Simulation summary

[r²SCAN] amorphous oxide of In and Zn in the atomic ratio 5:1, In atom (bonded to 5 O; 2.87 Å from the defect) at interstitial H (charge -1; as a hydroxyl; nearest metals In at 2.4 Å, Zn at 2.5 Å, In at 2.7 Å, In at 2.9 Å and In at 2.9 Å) (remark: not checked against measurements; a learned potential made the glass; it may ionize in a larger cell; metals trap two of the electrons, and in HSE06 such forms are almost never as stable as charge +1; without the cell's charged background, about 0.2 eV higher per unit of positive charge; with the core hole its sign may differ): initial-state In 1s core-level shift (CLS) from the mean In binding energy in the defect-free film = 0.26 eV, change in the atom's initial-state In 1s binding energy on introducing the defect = 0.06 eV
[rev-vdW-DF2] SiH4* → SiH3* + H* on Mo(110) precovered with 6.2 I/nm², 1.12 nm² cell (remark: the saddle is mainly another motion than the bond's breaking): length of the breaking Si-H bond in the transition state = 1.55 Å, magnitude of the imaginary frequency at the transition state in the rigid-slab approximation = 53 cm⁻¹, total net Bader charge of the adsorbed species in the TS geometry = -0.09 e, ZPE(TS) − ZPE(reactant state) = -0.04 eV
[DD-PBE0 on HSE06 geometries] GaN, Be-for-Ga substitution paired with a Mn-for-Ga substitution, charge -1, spin 2, about Cs symmetry, nucleus: Mn with 4 N at 1.92 to 2.04 Å, part of the defect and with the most spin (remark: transition-metal guests' couplings missed their lab check; the orbital term is left out, and may be large): isotropic part of the manganese-55 hyperfine interaction = -95.0 MHz, uniaxial hyperfine parameter b of manganese-55 (defined by A∥ = a + 2b) = -24.4 MHz
[HSE06 on r2SCAN geometries] non-crystalline InGaZnO4, Zn atom (neighbours O at 1.94, 2.01 and 2.03 Å; H at 1.77 Å; nearest metal Zn at 3.10 Å; 1.77 Å from the defect) at an O vacancy holding one H (charge 0; as H on metal; the missing O was bonded to 1 Ga and 3 Zn; nearest metals Zn at 1.7 Å, Zn at 1.9 Å, Ga at 2.1 Å, Zn at 2.2 Å and In at 3.4 Å) (remark: a learned potential made the glass; it may ionize in a larger cell; this form is never the stable one in HSE06): l = 0 component of the spin population in the atom's PAW augmentation sphere = 0.006 electrons, l = 1 projected spin population in the atom's PAW augmentation sphere = 0.009 electrons, spin-up minus spin-down d occupation in the atom's PAW sphere = 0.008 electrons
[PBEsol] α-cristobalite SiO2(101) with a single-silanol density of 4.9 nm⁻², band of the rock of CH2 bonded to two C (the lower in wavenumber of 2 such; one mode per cell) at the reacting site after the step Ru(chd)(CO)3 → Ru(chd)(CO)2* + CO (chd = 1,3-cyclohexadiene), 1.6 nm² cell (remark: not checked against measurements; the product may have lower forms): IR intensity per cell with the field normal to the surface = 1.1 km/mol
[rev-vdW-DF2] HiPr-amd adsorbed on Al-terminated Ni2Al3(10-11), HiPr-amd: N,N'-diisopropylacetamidine (remark: this method missed its lab check on binding energies): harmonic-oscillator adsorption free energy at 10 Pa, 200 °C = -0.66 eV, harmonic-oscillator adsorption free energy at 10 Pa, 300 °C = -0.32 eV, harmonic-oscillator adsorption free energy at 10 Pa, 400 °C = 0.02 eV
[r2SCAN+rVV10] vacancy-compensated Ca-doped Hf0.75Zr0.25O2 (monoclinic, P21/c) with 3.12% Ca on cation sites and 1.56% vacancies on O sites, stress-free, one quasi-random Hf23Zr8CaO63 cell (remark: not checked against measurements): energy relative to the polar orthorhombic Pca2_1 phase = -35.1 meV per formula unit
[BEEF-vdW on rev-vdW-DF2 geometries] bare Al(111), ordered monolayer of the thiol C18H38S (R-SH → RS* + ½ H2, R = octadecyl) (remark: this kind of calculation missed its lab check): optimal packing density among 3.63, 4.15 and 4.84 (lowest energy per molecule) = 3.63 molecules/nm²
[r²SCAN] hexagonal Ru [#194], (0001) cleavage through a layer of interstitial H, 5.26 H per nm² or 1 per 3 primitive cells of the plane, neutral cell, cut between atomic planes 2.13 Å apart: rigid decohesion energy at an opening of 2.2 Å = 4.642 J m⁻², rigid separation energy in the large-separation limit = 4.998 J m⁻²
[PBEsol] O diffusion along the Σ7 (111) twist grain boundary in fcc Cu (remark: the same calculation in r2SCAN missed its lab check): interstitial O migration energy along [3-2-1] = 0.90 eV, interstitial O migration energy along [14-5] = 0.90 eV
[HSE06] H interstitial near the interface of pseudomorphic Al0.5Ga0.5N with GaN(0001), 2.6 Å into the Al0.5Ga0.5N from interface 2, the N face, (000-1), of GaN against Al0.5Ga0.5N, bonded to 1 Ga + 1 N at charge +1, bonded to 1 Al + 2 Ga at charge -1 (remark: one site in one model; a metastable level; this method missed its lab check): optical (vertical) defect level for charge 0 → -1, referenced to the valence band edge of GaN = 3.02 eV, relaxation energy after the vertical transition from charge 0 to -1 = 1.24 eV, optical (vertical) defect level for charge -1 → 0, referenced to the valence band edge of GaN = 0.77 eV, relaxation energy after the vertical transition from charge -1 to 0 = 1.01 eV, 1D configuration coordinate offset ΔQ, charge states 0/-1 = 2.0 amu^½ Å
[r2SCAN+rVV10] (110) SrTiO3/CaTiO3 perovskite SL, 1 and 3 cation planes in turn, stress-free, space group Pcc2, pseudocubic axes a ≤ b (remark: not checked against measurements): cell length a = 3.825 Å, b = 3.825 Å, unit-cell dimension c = 3.874 Å, volume per formula unit = 56.69 Å3, average inter-octahedral bond angle at the shared anions = 157.6 deg, max. cell-angle deviation from 90° = 0.1 deg
[harmonic transition-state theory on RPBE//rev-vdW-DF2] the reaction SiH2Cl2* → SiHCl2* + H* on Si-terminated tetragonal WSi2(112) precovered with 4.8 CH3 per nm², 1.24 nm² cell (remark: the surface itself rearranges; the layer rearranges into a higher form than its reference, and a lower one may exist; the saddle is mainly another motion than the bond's breaking): log10 of the reverse rate constant in s⁻¹ at 300 °C, per site at unit coverages = 3.8
[PBEsol + non-self-consistent spin-orbit coupling on rescaled r2SCAN geometries] cubic Ir [#225], freestanding 3.11 nm (111) film, 14 atomic layers, with 7.8 F atoms/nm² adsorbed in an ordered layer on the top face, 300 K, current along [1-21] (remark: not checked against measurements): Sharvin conductance per unit width = 58.5 G₀/nm, ballistic conductance per unit area = 1.46 ×10¹⁵ S/m², per-area ballistic conductance ratio (G/A)/(G/A)_bulk = 0.761, σ/σ_bulk in the constant relaxation time approximation with τ = τ_bulk = 0.596, G_bal/G_bal,clean along the same crystal direction = 0.893
[binary-encounter-Bethe (BEB) theory on G0W0 levels//ωB97X-D3(BJ)] gaseous WFCl4, name: tetrachlorofluorotungsten (remark: not checked against measurements): total cross section for ionization by electron impact at 70 eV = 19.0 Å², total cross section for ionization by electron impact at 100 eV = 18.5 Å², total cross section for ionization by electron impact at 200 eV = 14.6 Å², total cross section for ionization by electron impact at 500 eV = 8.58 Å², total cross section for ionization by electron impact at 1000 eV = 5.20 Å²
[DD-RSH-CAM] cubic MgZn7Se8 [#216], Gd-for-Zn substitution, an ordered alloy, on the 4b site with 4 Se neighbours at a mean 2.47 Å: nearest-neighbour Gd–Se distance, charge state +1 = 2.71 Å, Gd off-site displacement, q = +1 = 0.04 Å